Computed values

SevenNet-l3i5 (machine-learned potential) gives ordered Sn0.5Si0.5O2 (Cc) a heat of formation of -2.02 eV per atom.

HSE03 gives the (010) surface of AgAlSSe (Cc) (4.2 Å film) an ionization potential of 6.76 eV.

GGA-PBEsol gives Pt2Ge (I4/mmm) a density of states within about 0.4 eV of the Fermi energy of 0.284 states/eV per atom.

r2SCAN meta-GGA gives neutral interstitial C in W2Zr2C3 (R3m) (vs. pure elements, 28 atoms/cell) an energy of formation of 0.25 eV.